Simulation summary

## clean W(110) surface, surface W atom (bonded to 10 W, and to 2 Si of the adsorbate; 0.1 Å above the adsorbate-free surface's top heavy atom) beside reacted Si2H6 (split into 2 × SiH3 (on W)), areal coverage of 0.88 per square nanometer
r2SCAN on r2SCAN+rVV10 geometries results
remark: other products may be lower
Bader charge of W (ground state): 0.17 e
Bader charge of W (with the core hole, counting its charge): -0.51 e